DFT results

[r²SCAN+rVV10] clean W(110), inhibitor layer of trimethoxy(propyl)silane (bound by Si(nPr)(OMe)3 → SiC5H13O2* + CH2O* + ½ H2), 1.48 nm² cell (remark: this method missed its lab check on layers' densities and losses): saturation packing density, limited by available sites or by a loss of over 1.8 eV in energy gain relative to the first molecule = 2.0 molecules per nm²
[optB88-vdW//r²SCAN+rVV10] bare Mo(110), inhibitor layer of (diethylamino)trimethylsilane (bound by SiMe3(NEt2) → C4H10N* + SiC3H9*), 1.54 nm² cell (remark: r2SCAN+rVV10 missed its lab check on layers' densities and losses): saturation packing density, limited by available sites or by a loss of over 0.9 eV in energy gain relative to the first molecule = 1.3 molecules per nm²
[rev-vdW-DF2//r²SCAN+rVV10] SiOCH model surface of methylated a-SiO₂ (2.8 Si-CH₃/nm², 1.4 OH/nm²), inhibitor layer of 1,3-dimethylimidazol-2-ylidene (bound by IMe + H* → C5H9N2*), 1.45 nm² cell (remark: r2SCAN+rVV10 missed its lab check on layers' densities and losses; one more molecule would fit; one patch of a glass that a learned potential made; the slab may have a lower form; this layer may not form): saturation packing density, limited by available sites or by a loss of over 0.7 eV in energy gain relative to the first molecule = 0.7 molecules per nm²
[ωB97M-V//r²SCAN+rVV10] amorphous Al₂O₃ film surface with an areal OH density of 7.2/nm², inhibitor layer of (dimethylamino)trimethylsilane (bound by SiMe3(NMe2) + H* → SiC3H9* + C2H7N), 1.11 nm² cell (remark: r2SCAN+rVV10 missed its lab check on layers' densities and losses; one patch of a glass that a learned potential made; the slab has a lower form): saturation packing density, limited by available sites or by a loss of over 0.5 eV in energy gain relative to the first molecule = 2.7 molecules per nm²
[r²SCAN+rVV10] amorphous HfO₂ film surface with an areal OH density of 6.7/nm², inhibitor layer of pinacolborane (bound by HBpin + H* → BC6H12O2* + H2), 1.19 nm² cell (remark: this method missed its lab check on layers' densities and losses; one patch of a glass that a learned potential made; sensitive to the site; the full layer is bonded otherwise than a lone molecule): saturation packing density, limited by available sites or by a loss of over 1.1 eV in energy gain relative to the first molecule = 3.3 molecules per nm²
[rev-vdW-DF2//r²SCAN+rVV10] bare Cu(111), inhibitor layer of butanoic acid (bound by nPrCOOH → C4H7O2* + ½ H2), 1.48 nm² cell (remark: r2SCAN+rVV10 missed its lab check on layers' densities and losses): saturation packing density, limited by available sites or by a loss of over 0.6 eV in energy gain relative to the first molecule = 5.4 molecules per nm²
[optB88-vdW//r²SCAN+rVV10] clean TiN(100), inhibitor layer of N,N-dimethylaniline (bound by PhNMe2 → C8H10N* + ½ H2), 1.78 nm² cell (remark: r2SCAN+rVV10 missed its lab check on layers' densities and losses; its electronic state is in doubt): saturation packing density, limited by available sites or by a loss of over 0.5 eV in energy gain relative to the first molecule = 2.2 molecules per nm²
[rev-vdW-DF2//r²SCAN+rVV10] bare NiAl(110), inhibitor layer of aniline (bound by aniline → C6H6N* + ½ H2), 0.92 nm² cell (remark: r2SCAN+rVV10 missed its lab check on layers' densities and losses): saturation packing density, limited by available sites or by a loss of over 0.5 eV in energy gain relative to the first molecule = 4.3 molecules per nm²
[r²SCAN+rVV10] amorphous Si3N4 with 4.3 NH2 and 4.3 NH per nm², inhibitor layer of butanethiol (bound by BuSH + NH2* → C4H9S* + NH3), 1.16 nm² cell (remark: this method missed its lab check on layers' densities and losses; one patch of a glass that a learned potential made; the slab has a lower form; this layer may not form): saturation packing density, limited by available sites or by a loss of over 0.5 eV in energy gain relative to the first molecule = 2.6 molecules per nm²
[rev-vdW-DF2//r²SCAN+rVV10] clean Ru(0001), inhibitor layer of butylsilane (bound by SiH3(nBu) → SiC4H10* + H2), 1.57 nm² cell (remark: r2SCAN+rVV10 missed its lab check on layers' densities and losses; some protons have moved): saturation packing density, limited by available sites or by a loss of over 2.0 eV in energy gain relative to the first molecule = 6.3 molecules per nm²
[optB88-vdW//r²SCAN+rVV10] hydroxylated hexagonal La₂O₃(0001) (10.0 OH/nm²), inhibitor layer of aniline (bound by aniline + OH* → C6H6N* + H2O), 1.20 nm² cell (remark: r2SCAN+rVV10 missed its lab check on layers' densities and losses; sensitive to the site; the full layer is unfavourable at 200 °C and 100 Pa; the slab has a lower form): saturation packing density, limited by available sites or by a loss of over 0.6 eV in energy gain relative to the first molecule = 3.3 molecules per nm²
[optB88-vdW//r²SCAN+rVV10] OH/H-terminated Si(100)-(2×1) (one of each per dimer, all OH on the same side of the dimer row), inhibitor layer of (dimethylamino)trimethylsilane (bound by SiMe3(NMe2) + H* → SiC3H9* + C2H7N), 1.18 nm² cell (remark: r2SCAN+rVV10 missed its lab check on layers' densities and losses): saturation packing density, limited by available sites or by a loss of over 0.5 eV in energy gain relative to the first molecule = 3.4 molecules per nm²
[rev-vdW-DF2//r²SCAN+rVV10] amorphous Ta₂O₅ film surface with an areal OH density of 4.7/nm², inhibitor layer of acetylacetone (enol) (bound by Hacac + OH* → C5H7O2* + H2O), 1.27 nm² cell (remark: r2SCAN+rVV10 missed its lab check on layers' densities and losses; one patch of a glass that a learned potential made; the slab has a lower form): saturation packing density, limited by available sites or by a loss of over 1.0 eV in energy gain relative to the first molecule = 3.1 molecules per nm²